DFT results

O5SnZr2 [#14] / r2SCAN with independent particles and HSE06's gap / electronic contribution to the relative permittivity at the independent-particle level 4.74 / reciprocal dispersive power 15.5 / polarization anisotropy of the absorption onset 0.61 eV / theoretical maximum solar cell efficiency for a film 500 nm thick 1.4 % / absorption coefficient at 589 nm 0.00 per μm
AlO8TaTh2 [#3] / an independent-particle absorption spectrum (r2SCAN, shifted to HSE06's gap) / electronic contribution to the relative permittivity at the independent-particle level 4.10 / static birefringence Δn (IPA) 0.049 / independent-particle refractive index in the long-wavelength limit 2.02 / birefringence at 589 nm (if below the direct band gap) 0.055 / n at 589 nm (for ħω < direct E_g) 2.06 / polarization anisotropy of the absorption onset 0.24 eV
BrInS [#59] / r2SCAN+rVV10 with independent particles and HSE06's gap / electronic contribution to the relative permittivity at the independent-particle level 5.36 / polarization anisotropy of the absorption onset 0.53 eV / theoretical maximum solar cell efficiency for a film 500 nm thick 3.6 % / absorption coefficient at 589 nm 0.00 per μm
BiHNa4 [#36] / r2SCAN with independent particles and r2SCAN's gap / electronic contribution to the relative permittivity at the independent-particle level 7.87 / polarization anisotropy of the absorption onset 0.11 eV
NbO(PO4) [Imm2] / r2SCAN with independent particles and G0W0's gap / electronic contribution to the relative permittivity at the independent-particle level 3.58
demicheleite-(Cl) (BiClS) [#62] / r2SCAN+rVV10 with independent particles and r2SCAN+rVV10's gap / electronic contribution to the relative permittivity at the independent-particle level 7.67 / polarization anisotropy of the absorption onset 0.29 eV
I2Li4O6Te2 [#14] / r2SCAN+rVV10 with independent particles and HSE06's gap / electronic contribution to the relative permittivity at the independent-particle level 4.66 / polarization anisotropy of the absorption onset 0.28 eV / theoretical maximum solar cell efficiency for a film 500 nm thick 27.2 % / absorption coefficient at 589 nm 2.43 per μm
BrI3Sn2 [#166] / r2SCAN+rVV10 with independent particles and r2SCAN+rVV10's gap / electronic contribution to the relative permittivity at the independent-particle level 6.83 / polarization anisotropy of the absorption onset 0.48 eV
InGa3SeS3 [R3m] / r2SCAN+rVV10 with independent particles and HSE06's gap / electronic contribution to the relative permittivity at the independent-particle level 6.54 / polarization anisotropy of the absorption onset 1.13 eV / theoretical maximum solar cell efficiency for a film 500 nm thick 16.9 % / absorption coefficient at 589 nm 0.89 per μm
As2K4Zn [#166] / an independent-particle absorption spectrum (r2SCAN, shifted to HSE06's gap) / electronic contribution to the relative permittivity at the independent-particle level 5.11 / polarization anisotropy of the absorption onset 0.25 eV / theoretical optical absorption edge minus bandgap 0.72 eV
F12Hg3Rb2Sn2 [#12] / r2SCAN+rVV10 with independent particles and HSE06's gap / electronic contribution to the relative permittivity at the independent-particle level 3.29 / polarization anisotropy of the absorption onset 0.90 eV / theoretical maximum solar cell efficiency for a film 500 nm thick 2.6 % / absorption coefficient at 589 nm 0.00 per μm
K2P3 [Fmmm] / r2SCAN+rVV10 with independent particles and HSE06's gap / electronic contribution to the relative permittivity at the independent-particle level 6.32 / polarization anisotropy of the absorption onset 0.44 eV / absorption coefficient at 589 nm 9.88 per μm
Ba3CuSb3Zn [#174] / an independent-particle absorption spectrum (r2SCAN, shifted to HSE06's gap) / electronic contribution to the relative permittivity at the independent-particle level 10.36 / polarization anisotropy of the absorption onset 0.36 eV / birefringence at 1550 nm 0.371 / n(1550 nm) 3.36 / theoretical optical absorption edge minus bandgap 0.87 eV
CuGaK2P2 [#72] / r2SCAN+rVV10 with independent particles and HSE06's gap / electronic contribution to the relative permittivity at the independent-particle level 8.11 / polarization anisotropy of the absorption onset 0.46 eV / theoretical maximum solar cell efficiency for a film 500 nm thick 10.8 % / absorption coefficient at 589 nm 2.18 per μm
Cs2NiP2 [Cmcm] / r2SCAN with independent particles and r2SCAN's gap / electronic contribution to the relative permittivity at the independent-particle level 8.28 / polarization anisotropy of the absorption onset 0.16 eV
CdCl12Y4 [#12] / r2SCAN+rVV10 with independent particles and HSE06's gap / electronic contribution to the relative permittivity at the independent-particle level 3.91 / theoretical maximum solar cell efficiency for a film 500 nm thick 14.8 %
Au3Sc2InO6 [P63/mcm] / r2SCAN+rVV10 with independent particles and HSE06's gap / electronic contribution to the relative permittivity at the independent-particle level 5.90 / polarization anisotropy of the absorption onset 0.16 eV / theoretical maximum solar cell efficiency for a film 500 nm thick 2.7 % / absorption coefficient at 589 nm 0.00 per μm
P2Se6Sn [#146] / an independent-particle absorption spectrum (r2SCAN, shifted to HSE06's gap) / electronic contribution to the relative permittivity at the independent-particle level 9.37 / theoretical optical absorption edge minus bandgap 0.27 eV
O6SnSr2Ti [#14] / r2SCAN with independent particles and G0W0's gap / electronic contribution to the relative permittivity at the independent-particle level 3.99 / reciprocal dispersive power 34.8 / polarization anisotropy of the absorption onset 0.02 eV / absorption coefficient at 230 nm 0.36 per μm
Br2ClF [P21/m] / r2SCAN+rVV10 with independent particles and HSE06's gap / electronic contribution to the relative permittivity at the independent-particle level 4.30 / reciprocal dispersive power 12.1 / polarization anisotropy of the absorption onset 0.43 eV / theoretical maximum solar cell efficiency for a film 500 nm thick 1.5 % / absorption coefficient at 589 nm 0.00 per μm
AsO2 [#15] / r2SCAN with independent particles and G0W0's gap / electronic contribution to the relative permittivity at the independent-particle level 4.53 / reciprocal dispersive power 33.0 / polarization anisotropy of the absorption onset 0.45 eV / absorption coefficient at 230 nm 22.86 per μm
Li3Cu2In5O10 [P2/m] / an independent-particle absorption spectrum (r2SCAN, shifted to HSE06's gap) / electronic contribution to the relative permittivity at the independent-particle level 3.86 / static birefringence Δn (IPA) 0.136 / independent-particle refractive index in the long-wavelength limit 1.97 / polarization anisotropy of the absorption onset 0.89 eV / theoretical optical absorption edge minus bandgap 2.28 eV
F5O2RbTi2 [#25] / r2SCAN with independent particles and HSE06's gap / electronic contribution to the relative permittivity at the independent-particle level 2.78 / reciprocal dispersive power 34.9 / polarization anisotropy of the absorption onset 0.42 eV / absorption coefficient at 589 nm 0.00 per μm
ISbTe [#12] / r2SCAN+rVV10 with independent particles and HSE06's gap / electronic contribution to the relative permittivity at the independent-particle level 11.73 / polarization anisotropy of the absorption onset 0.20 eV / absorption coefficient at 589 nm 11.76 per μm
AgLi3Te4 [#62] / r2SCAN+rVV10 with independent particles and HSE06's gap / electronic contribution to the relative permittivity at the independent-particle level 9.11 / polarization anisotropy of the absorption onset 0.18 eV / theoretical maximum solar cell efficiency for a film 30 nm thick 12.4 % / absorption coefficient at 589 nm 7.30 per μm
Sr7Ag2Al12O24 [R3m] / r2SCAN with independent particles and HSE06's gap / electronic contribution to the relative permittivity at the independent-particle level 3.06 / reciprocal dispersive power 3.7 / polarization anisotropy of the absorption onset 0.06 eV / theoretical maximum solar cell efficiency for a film 500 nm thick 6.2 % / absorption coefficient at 589 nm 0.00 per μm
BrSY [#59] / r2SCAN with independent particles and HSE06's gap / electronic contribution to the relative permittivity at the independent-particle level 4.18 / reciprocal dispersive power 18.3 / polarization anisotropy of the absorption onset 0.26 eV / absorption coefficient at 589 nm 0.00 per μm
double perovskite MgMoO6Sr2 [#87] / r2SCAN with independent particles and HSE06's gap / electronic contribution to the relative permittivity at the independent-particle level 4.67 / reciprocal dispersive power 16.1 / polarization anisotropy of the absorption onset 0.01 eV / theoretical maximum solar cell efficiency for a film 500 nm thick 0.4 % / absorption coefficient at 589 nm 0.00 per μm
NbRbS2Se [#36], gap: HSE06, wavelength: 589, thickness: 500 / r2SCAN with independent particles and HSE06's gap / electronic contribution to the relative permittivity at the independent-particle level 7.58
AlGa2InSe4 [#156] / r2SCAN with independent particles and rev-vdW-DF2's gap / electronic contribution to the relative permittivity at the independent-particle level 8.48 / polarization anisotropy of the absorption onset 1.20 eV
Li4SrP2 [R-3m] / r2SCAN+rVV10 with independent particles and r2SCAN+rVV10's gap / electronic contribution to the relative permittivity at the independent-particle level 7.14 / polarization anisotropy of the absorption onset 0.01 eV
BeK2Na2P2 [#166] / an independent-particle absorption spectrum (r2SCAN+rVV10, shifted to HSE06's gap) / electronic contribution to the relative permittivity at the independent-particle level 4.86 / polarization anisotropy of the absorption onset 0.17 eV / theoretical optical absorption edge minus bandgap 0.92 eV